Computed values

crystal	method	remark	result
interface between Ni(111) and BiOCl(001)	r2SCAN+rVV10	this method failed a lab check: a work of adhesion's change between two substrates	work of interfacial separation per unit area 0.50 J m-2; work of adhesion Wad (at most 2γ_metal) 0.50 J m-2; equilibrium contact angle 143 °
Ru(10-10) on a ZnSnP2(101) substrate	r2SCAN+rVV10	this method failed a lab check: work of separation	interface separation energy 3.32 J m-2